Simulation summary

* Mg5ZnO6 [C2/m], -1% (001) biaxial strain: AM05 calculated smallest valence-to-conduction band gap at the same k-point 3.787 eV
* Al4Se3S [P3m1]: GW (G0W0@PBE) calculated smallest valence-to-conduction band gap at the same k-point 3.329 eV